Simulation summary

Within PET-OMat-S (machine-learned potential), Mg$_{2}$RbCsP$_{2}$ (space group P4mm) is found to have a mixing energy relative to CsMgP and RbMgP in the P4/nmm structure of 2.627 meV per atom.